A Br atom (bonded to Ti of the surface; accepting an H bond from O) of reacted HBr (split into Br (on Ti) and H (on O)) on chlorinated rutile TiO2(110), with 2.6 terminal Cl and 2.6 bridging Cl per nm² (coverage 0.87 per nm²) was studied in r2SCAN ΔSCF on r2SCAN+rVV10 geometries (remark: its lab check passed, but had no case like this; other products may be lower), where its core-level Br 3d5/2 binding energy (from the vacuum level of the adsorbate-free surface, calibrated to one measured line) equals 74.41 eV. A Br atom (bonded to Ti, and to Al of the surface; Br-Ti 2.63 Å, Br-surface Al 2.41 Å) of intact adsorbed TiBr4 on pristine α-Al₂O₃(0001) (coverage 0.73 per nm²) was studied in PBEsol ΔSCF on r2SCAN+rVV10 geometries (remark: its lab check passed, but had no case like this; partly dissociated, with a bond stretched by over 18%), where its core-level Br 3d5/2 binding energy (from the vacuum level of the adsorbate-free surface, calibrated to one measured line) equals 74.92 eV. Within r2SCAN ΔSCF on r2SCAN+rVV10 geometries, a Br atom (no bond to the surface; accepting 3 H bonds from O) of reacted HBr (split into Br (with no bond to the surface) and H (on O)) on Si(111), with one OH on each top Si atom (coverage 0.87 per nm²) (remark: its lab check passed, but had no case like this; an idealized termination; other products may be lower) is found to have a core-level Br 3d5/2 binding energy (from the vacuum level of the adsorbate-free surface, calibrated to one measured line) of 72.89 eV. A Br atom (bonded to Hf of the surface) of reacted HBr (split into Br (on Hf) and H (on O)) on F-terminated amorphous HfO₂ (6.7 F nm⁻²) (coverage 0.84 per nm²) was studied in HSE06 ΔSCF on r2SCAN+rVV10 geometries (remark: its lab check passed, but had no case like this; one small patch, and a learned potential made the glass; the surface is metastable, as it has a lower form; other products may be lower), where its core-level Br 3d5/2 binding energy (from the vacuum level of the adsorbate-free surface, calibrated to one measured line) equals 73.62 eV. A Br atom (bonded to Ti, and to 2 Ru of the surface; Br-Ti 2.86 Å, Br-surface Ru 2.61 to 2.62 Å) of intact adsorbed TiBr4 on Ru(0001), with a quarter layer of O in hcp hollows (2×2) (coverage 0.99 per nm²) was studied in PBEsol ΔSCF on r2SCAN+rVV10 geometries (remark: its lab check passed, but had no case like this; partly dissociated, with a bond stretched by over 18%; at best metastable, as a reacted form is lower; a bond of the surface opens), where its core-level Br 3d5/2 binding energy (from the Fermi level, calibrated to one measured line) equals 69.09 eV. Within r2SCAN ΔSCF on r2SCAN+rVV10 geometries, a Br atom (in Br3Ti; bonded to Ti) of reacted TiBr4 (split into Br3Ti (on Ir and O) and Br (on Ir)) on Ir(111), with a quarter layer of O in fcc hollows (2×2) (coverage 0.98 per nm²) (remark: its lab check passed, but had no case like this; other products may be lower) is found to have a core-level Br 3d5/2 binding energy (from the Fermi level, calibrated to one measured line) of 67.93 eV. Within PBEsol ΔSCF on HSE06 geometries, an added Br atom (bonded to 1 Si at 2.22 Å; 0.8 Å into the amorphous SiO2 from the interface) at a Si dangling bond (backed by three Si, a model of the Pb1 centre) with added Br (charge 0; at the interface) in a stack of SiO₂/Si(001) interface (remark: atoms' shifts narrowly missed their lab check; one small model of the interface) is found to have a core-level Br 3d5/2 binding energy (from the valence band maximum of Si, calibrated to one measured line) of 69.01 eV. Within RPBE ΔSCF on r2SCAN+rVV10 geometries, a Br atom (in Br3Si; bonded to Si) of reacted SiBr4 (split into Br3Si (on Ti) and Br (on Ti)) on clean TiN(100) (coverage 0.86 per nm²) (remark: its lab check passed, but had no case like this; other products may be lower; a charge-transfer final state, so the main line may lie higher) is found to have a core-level Br 3d5/2 binding energy (from the Fermi level, calibrated to one measured line) of 69.78 eV.